[BEEF-vdW on rev-vdW-DF2 geometries] pristine Pt(111), ordered monolayer of the sulfonic acid C18H38O3S (R-SO3H → RSO3* + ½ H2, R = octadecyl), 3.75 molecules per nm², 1 per cell (remark: not checked against measurements): reaction energy per molecule (from the uncoated surface and the gas, negative if favourable) = -1.32 eV, work function of the uncoated surface = 5.93 eV
[r2SCAN+rVV10 on rev-vdW-DF2 geometries] pristine (10-10) face of AlN, ordered monolayer of the carboxylic acid C5H10O2 (R-COOH → RCOO* + H*, R = butyl, H* on a surface anion), 4.32 molecules per nm², 2 per cell (remark: not checked against measurements): reaction energy per molecule (from the uncoated surface and the gas, negative if favourable) = -4.48 eV